formula; symmetry; case; functional; remark; result
hexagonal Sr3CrN3; P6_3/m; -; PBE+rVV10L; -; average DOS within approximately ±0.4 eV of the Fermi level 0.272 states/eV per atom
Si3P4; P63/m; -; PET-OMat-S (machine-learned potential); -; mean atomic volume 21.8 Å³/atom
Hf2SiN4; I-42d; on the lattice of Ge2SiN4; DFT (PBE); -; CBM effective mass 0.37 m0
monoclinic In2Sc3Al3N8; Pm; in the In2Ga3Al3N8 lattice; DFT (PBE); -; direction-averaged hole mass mh (harmonic mean) 0.693 m0
rhombohedral K2Cd3Ga3; R3m; -; PW91; -; E_f 0.05 eV/atom
molybdenum diselenide; -; free-standing 2D crystal, both in-plane lattice constants changed by +0.75%; DFT (r2SCAN); -; CBM effective mass 0.47 m0
cubic PbSrFeBiO6; F-43m; -; DFT (r2SCAN); "not the ground state; doubtful"; mean atomic volume 13.5 Å³/atom
ScCd4; I4/m; -; MACE-MPA-0 (machine-learned potential); -; lowest q = 0 optical phonon frequency ν_opt (minus sign if imaginary) 50.51 cm⁻¹
monoclinic GeSiN2O; Cm; under biaxial strain of -1.5% in the (001) plane, other dimensions fixed; DFT (PBEsol); -; "average distance from each atom to its closest neighbor 1.705 Å; minimum first-shell coordination distance d_min of Ge 1.759 Å; d_max from Ge to its first coordination shell 1.831 Å"
tetragonal K2ZrMoO6; P4/mmm; pressure: 8 GPa; DFT (PBE); -; average DOS within approximately ±0.2 eV of the Fermi level 0.117 states/eV per atom
trigonal Sn2GeSeTe2; P-3m1; -; DFT (PBE); -; B0 46 GPa
rock-salt mercury telluride; -; -; PBE+D3(BJ); -; average DOS within approximately ±0.4 eV of the Fermi level 0.488 states/eV per atom
Bi2BrICl4; -; free-standing 2D crystal; DFT (PBEsol); -; CBM effective mass 0.66 m0
orthorhombic OsSnSe; Pmn2_1; in the OsSnS lattice; HSE06@PBE; -; calculated minimum direct band gap 1.559 eV
orthorhombic BaPbZr2O6; Pmm2; (001) biaxial strain, ε = +2%; PET-MAD-S 1.6 (machine-learned potential); -; "elastic strain energy 10.12 meV/atom; average in-plane stress (σxx + σyy)/2 (tensile > 0) 5.361 GPa"
orthorhombic MgCdZn2S4; Amm2; (010) biaxial strain, ε = +2.4%; DFT (r2SCAN); -; CBM effective mass 0.20 m0
TaWS2Se2; P-6m2; -; PBE+D3(BJ); -; "C33 69.89 GPa; C44 15.88 GPa"
PbGe9; Imm2; -3% uniaxial strain along [100]; DFT (PBE); -; calculated band gap 0.00 eV
Sr4AsNbO8; C2/m; -; DFT (PBE); -; average As-site bond length (6 nearest neighbors) 2.140 Å
TiSi2O6; C222; -0.75% biaxial strain in the (001) plane; DFT (PBE); -; direction-averaged hole mass mh (harmonic mean) 1.987 m0
tetragonal ordered ZnTe0.5S0.5; P4/mmm; -; DFT (PBEsol); -; "mass per unit volume 6.187 g/cm³; average distance from each atom to its closest neighbor 2.690 Å; length of lattice vector a 3.805 Å; c lattice constant 5.384 Å; average Zn-site bond length (6 nearest neighbors) 2.691 Å"
rhombohedral ordered NaCl0.8Br0.2; R-3m; -; DFT (PBEsol); without LO-TO splitting; highest phonon wavenumber at q = 0 (without LO–TO splitting) 242 cm⁻¹
tetragonal YSc2AlN4; I-4m2; (001) biaxial strain, ε = -1.5%; DFT (PBEsol); -; "length of lattice vector a 4.476 Å; c lattice constant 8.980 Å; mass per unit volume 4.834 g/cm³; average distance from each atom to its closest neighbor 2.182 Å; minimum first-shell coordination distance d_min of Sc 2.175 Å; d_max from Sc to its first coordination shell 2.339 Å"
tetragonal GeIn2Te4; I-4m2; pressure: 2 GPa; DFT (PBEsol); -; "length of lattice vector a 5.886 Å; c lattice constant 11.45 Å; mass per unit volume 6.802 g/cm³; average distance from each atom to its closest neighbor 2.884 Å; average In-site bond length (6 nearest neighbors) 2.938 Å"